DFT results

GGA-PBEsol gives As on O's site in rutile SnO2 (space group P42/mnm) (charge +3, As relaxed off the site, like an interstitial beside a vacancy) an As self-force constant along the softest principal axis of 16.1 eV/Å², an on-site force constant of As along the intermediate principal axis of 18.9 eV/Å² and a largest eigenvalue of the on-site force-constant matrix of As of 19.5 eV/Å².